[PBEsol on rescaled r2SCAN geometries] CoSi2 [Fm-3m], free-standing 0.71 nm thick (100) film, 5 atomic layers, both faces Si-terminated, with 7.1 H atoms/nm² adsorbed in an ordered layer on the top face, 300 K, current along [001] (remark: not checked against measurements): ballistic conductance per unit width = 6.66 G₀/nm, ballistic conductance per unit cross-sectional area = 0.729 ×10¹⁵ S/m², (G_bal/A)/(G_bal/A)_bulk = 0.905, conductivity relative to bulk at the same constant relaxation time = 0.714, ballistic conductance normalized to the clean-film value in the same crystallographic direction = 0.892
[HSE06] diamond cubic Si [Fd-3m], Ir on Si's site, charge 0, spin 1/2, about C3v symmetry, nucleus: Si with 4 Si at 2.36 Å, 7.79 Å from the atom with the most spin, mean of 3 alike (remark: rough, as it's sensitive to the k-mesh; the isotropic part lacks core polarization): ²⁹Si A-tensor principal component of least magnitude = -2.45 MHz, median-magnitude eigenvalue of A(²⁹Si) = -2.64 MHz, ²⁹Si HF tensor principal value A_ii (largest in magnitude) = -5.48 MHz
[ωB97M-V/SMD//B3LYP-D4 with no outer waters] [VO(OH)₂(H₂O)₂] (solvent: water), trigonal bipyramidal, doublet: intrinsic atomic orbital (IAO) charge of the V atom = 1.44 e, average IAO charge per hydroxide ligand = -0.56 e, average net charge per water ligand from IAO population analysis = 0.18 e, IAO-derived charge on the oxo (=O) ligand = -0.68 e, IAO charge on the most positive H = 0.440 e, integrated spin density on V = 1.10
[ωB97X-D3(BJ)] gaseous IrI2, name: iridium diiodide: harmonic frequency ω_1 (of 4 modes, lowest first) = 31 cm-1, harmonic frequency ω_2 (of 4 modes, lowest first) = 32 cm-1, harmonic frequency ω_3 (of 4 modes, lowest first) = 191 cm-1, harmonic frequency ω_4 (of 4 modes, lowest first) = 261 cm-1
[RPBE ΔSCF on r2SCAN+rVV10 geometries] gaseous trifluoromethane (CHF3), F atom (bonded to C; one of 3 alike), isolated molecule: F 1s XPS binding energy on the vacuum scale with single-line experimental calibration = 694.39 eV, F 1s core-level shift (CLS) from the line of F bound to H in gas-phase HF = 0.08 eV
[B2GP-PLYP-D3(BJ)//ωB97X-D3(BJ)] gaseous VS2⁻, triplet, anion of: vanadium disulfide (remark: the singlet is spin-contaminated, so the true gap is probably about twice this; spin-contaminated): singlet–triplet electronic energy gap (E_S − E_T) = 0.51 eV
[PW6B95-D3(BJ)//ωB97X-D3(BJ)] gas-phase silyl group transfer between SiH₂Cl₂ and SiHCl₃ producing SiHCl₂SiCl₃ and H₂ (remark: not checked against measurements): enthalpy change of the reaction at 298 K = 11.9 kJ/mol
[r2SCAN] In-Ga-Zn oxide (amorphous, 5:1:3 metal atomic ratio), In atom (bonded to 6 O; 2.52 Å from the defect) at interstitial H (charge -1; as a hydroxyl; nearest metals In at 2.5 Å, In at 2.6 Å, In at 2.6 Å, In at 2.7 Å and Zn at 3.4 Å) (remark: such values missed their lab check, which had only other elements; a learned potential made the glass; it may ionize in a larger cell; metals trap two of the electrons, and in HSE06 such forms are almost never as stable as charge +1; includes a lasting rearrangement of the glass): quadrupole coupling constant C_Q of ¹¹⁵In = 99 MHz, electric-field-gradient (EFG) asymmetry η = 0.71
[HSE06 on r2SCAN geometries] non-crystalline InGaZnO₄, O atom (bonded to 4 Zn; 3.52 Å from the defect) at interstitial H (charge +1; as a hydroxyl; nearest metals Zn at 2.3 Å, Ga at 2.4 Å, Zn at 2.8 Å, In at 3.0 Å and Ga at 3.1 Å) (remark: such values missed their lab check; a learned potential made the glass; the structure isn't a minimum in HSE06; includes a lasting rearrangement of the glass): ¹⁷O NMR quadrupolar coupling parameter C_Q = 3.15 MHz
[HSE06] 3C-SiC [F4̄3m], Ni-for-Si substitution (Ni_Si), in its lowest form at each charge (remark: not checked against measurements): CTL (+1/0) referenced to the valence band edge, cell volume changed hydrostatically by -1.5% = 0.539 eV, CTL (+1/0) referenced to the valence band edge, cell volume changed hydrostatically by +1.5% = 0.488 eV, charge transition level ε(+1/0) relative to the VBM at -2% biaxial strain in the (001) plane, most favorable defect orientation = 0.562 eV, charge transition level ε(+1/0) relative to the VBM at +2% biaxial strain in the (001) plane, most favorable defect orientation = 0.266 eV
[r2SCAN+rVV10//rev-vdW-DF2] *CH₃CHCHCH₂ → *CH₂CHCHCH₂ + *H over Ru(0001) (remark: not checked against measurements): reaction energy for separately adsorbed reactants and products = -0.55 eV
[PBE0-D3(BJ)/SMD//B3LYP-D4 with no outer waters] aqueous conversion of [Ag(C2H3O2)(H2O)2] (distorted T-shaped, singlet, ligand bound by 1 carboxyl O) to [Ag(C2H3O2)(H2O)] (linear, singlet, ligand bound by 1 carboxyl O), balanced by liquid water; ligand, in any protonation state: acetate (remark: not checked against measurements): Gibbs energy change under standard-state conditions at 25 °C = -9.7 kJ/mol
[rev-vdW-DF2] SiO adsorbate on W(110): ΔZPVE on adsorption = 0.04 eV, sum of net atomic Bader charges over the adsorbate = -0.81 e, adsorbate-induced work function change, one adsorbate per 1.14 nm² = 0.00 eV, largest harmonic frequency of the adsorbed species = 566 cm-1
[r2SCAN] In-Ga-Zn oxide (amorphous, 1:1:4 metal atomic ratio), Zn atom (bonded to 4 O at 1.94 to 1.99 Å) (the lower in coupling of 2 such), defect-free, quenched sample 3 (remark: such values missed their lab check; a learned potential made the glass; the sign means little, as η is near 1): ⁶⁷Zn quadrupolar coupling constant C_Q = 11.8 MHz, electric-field-gradient (EFG) asymmetry η = 0.97
[r2SCAN-D4/SMD//B3LYP-D4] F⁻-induced Si–Si bond scission in the silicon model cluster Si(SiH₃)(OH)₂–SiH₃ in water, 3 further explicit waters, etchant at 1 mol/L, associative path (remark: this method missed its lab check): ΔG_RC relative to isolated reactants (T = 25 °C) = 5.3 kJ/mol, ΔG of TS1 for Si-F bond formation at 25 °C with respect to the separate reactants = 38.8 kJ/mol, Gibbs free energy of the first intermediate (adduct) relative to the separated reactants at 25 °C = 26.8 kJ/mol, ΔG(TS2, Si–Si cleavage) vs. separated reactants at 25 °C = 42.5 kJ/mol, ΔG of the second intermediate vs. separated reactants (bond broken, new group bound to the center, 25 °C) = 16.5 kJ/mol, ΔG‡ for H transfer via TS3 measured from the separated reactants at 25 °C = 11.7 kJ/mol
[transition-state theory on r2SCAN+rVV10] clean TiN (100) facet, reaction [C2H5O]* + Hf(NMe2)4 → NMe2* + [C2H5O]Hf(NMe2)3 (Hf(NMe2)4 = tetrakis(dimethylamido)hafnium) at a full inhibitor layer of ethanol (bound by EtOH → C2H5O* + ½ H2; 6.7 per nm²), 1.78 nm² cell, gas at 10 Pa (remark: not checked against measurements; from a constrained structure, not a true saddle; with estimated vibrations): Arrhenius activation energy of the reaction from the adsorbed state at 250 °C = 3.73 eV, log10(ν / s⁻¹) of the reaction out of the adsorbed state at 250 °C = 7.8, log10(k/s⁻¹) from the adsorbed state at 250 °C = -28.1, log10 of the reactive sticking coefficient at 250 °C = -42.9
[r2SCAN+rVV10] GaSe-like GaTe monolayer supported by a monolayer of polar α-phase In₂Se₃, 1×1 on 1×1 cells, the polar layer strained to fit (remark: not checked against measurements): biaxial strain of the α-In2Se3 layer = 0.90 %, magnitude of the electrostatic potential step across a lone α-In2Se3 layer on this lattice = 1.346 V, biaxial strain of the GaSe-type GaTe layer = 0.00 %
[r2SCAN] amorphous GaZnO_x (Ga/Zn = 1/1), O atom (bonded to 2 Ga and 2 Zn; 2.54 Å from the defect) at interstitial H (charge -1; as H on metal; nearest metals Zn at 1.7 Å, Zn at 1.9 Å, Ga at 2.4 Å, Ga at 3.2 Å and Zn at 3.3 Å) (remark: such values missed their lab check; a learned potential made the glass; usually not the lowest form at this charge): ¹⁷O NMR quadrupolar coupling parameter C_Q = 2.68 MHz, electric-field-gradient (EFG) asymmetry η = 0.85
[r2SCAN on HSE06 geometries] alpha-quartz SiO₂, pair made of a P-for-Si substitution and an As-for-Si substitution (P_Si–As_Si), charge +1, spin 1/2, about C1 symmetry, nucleus: As with 4 O at 1.72 to 2.01 Å, part of the defect and with the most spin (remark: this charge is never the stable one): quadrupole coupling constant e²qQ/h of ⁷⁵As = -102 MHz, integrated spin magnetization in the atom's Voronoi volume = 0.381 electrons
[vdW-DF2] HNMe2 adsorbed on bare Rh(111), coverage 1.01 per nm², intact (remark: the same calculation in r2SCAN+rVV10 missed its lab check): E_ad (negative values indicate attraction to the surface) = -1.07 eV
[rev-vdW-DF2] Pd₇P₃ [R3̄]: closest Pd–Pd separation = 2.761 angstrom, nearest P–Pd separation = 2.307 angstrom
[r2SCAN-D4//ωB97X-D3(BJ)] gaseous FeCpCl(CO)2, name: dicarbonylchloro(cyclopentadienyl)iron (remark: not checked against measurements): IP_vert = 7.81 eV, AIE = 7.69 eV, electron affinity (vertical) = 0.75 eV, AEA = 1.52 eV, anion VDE = 2.07 eV
[LAK on r2SCAN geometries] amorphous GaZnO_x (Ga/Zn = 5/1), O atom (neighbours Ga at 1.84 Å (which has 3 O), Ga at 1.87 Å (4 O), Zn at 2.20 Å (5 O), Zn at 2.23 Å (5 O); 2.95 Å from the defect) at an O vacancy (charge +1; the missing O was bonded to 3 Ga; nearest metals Ga at 1.7 Å, Ga at 1.9 Å, Ga at 2.1 Å, Ga at 2.8 Å and Zn at 3.1 Å) (remark: a learned potential made the glass; this form is never the stable one in HSE06): s-like net spin within the atom's PAW radius = 0.004 electrons, p-electron spin moment of the atom within its PAW sphere = 0.058 electrons
[PBEsol] NiSi [Pnma], F-for-Si substitution (F_Si) (remark: not checked against measurements): relative formation energy of F (most stable site = 0) under extreme Ni-rich conditions, at which a native defect forms at no energy cost = 0.00 eV, relative formation energy of F (most stable site = 0) under extreme Si-rich conditions, at which a native defect forms at no energy cost = 2.33 eV, defect formation energy relative to the lowest-energy F site, with chemical potentials halfway between their extremes = 0.26 eV